Calculated properties

When F on O's site in amorphous InGaZnO4 (charge -1, as a fluoride ion, with two electrons trapped near it, with F bonded to Ga at 1.86 Å, In at 2.42 Å) is calculated with DFT-r2SCAN (remark: a learned potential made the glass; in a larger cell the conduction band may take its electrons), the ω<sub>max</sub> of the defect (harmonic, host fixed) is 444 1/cm and the Bader charge q<sub>Bader</sub> of that F is -0.80 e.

We ran DFT-r2SCAN on the F dopant at the O site of amorphous In-Ga-O with cation ratio In:Ga = 1:1 (charge +1, as a fluoride ion, with F bonded to In at 2.18 Å, In at 2.27 Å, In at 2.30 Å) (remark: a learned potential made the glass) and found that its ω<sub>max</sub> of the defect (harmonic, host fixed) is 353 1/cm and its Bader charge q<sub>Bader</sub> of that F is -0.80 e.

We ran DFT-r2SCAN on F_O in amorphous In-Ga-Zn-O (In:Ga:Zn = 2:3:1) (charge -1, as a fluoride ion, with two electrons trapped near it, with F bonded to Zn at 1.98 Å, In at 2.22 Å) (remark: a learned potential made the glass; the ion has left its site, so it's more like an interstitial near a neutral vacancy) and found that its ω<sub>max</sub> of the defect (harmonic, host fixed) is 364 1/cm and its Bader charge q<sub>Bader</sub> of that F is -0.78 e.